Computed values

r2SCAN with HSE06's shift run on a-Ta20.9Si5.1Hf3.9O70.1 (remark: a learned potential made the glass) finished: calculated E_g (Tauc) = 4.810 eV, refractive index (633 nm) = 1.979
r2SCAN+rVV10 run on amorphous Ge35Te34S31 (remark: a learned potential made the glass) finished: harmonic c_V at 100 K = 0.207 kJ/(kg K), harmonic c_V at 150 K = 0.250 kJ/(kg K), harmonic c_V at 200 K = 0.273 kJ/(kg K), harmonic c_V at 250 K = 0.287 kJ/(kg K), harmonic c_V at room temperature = 0.295 kJ/(kg K), harmonic c_V at 400 K = 0.304 kJ/(kg K)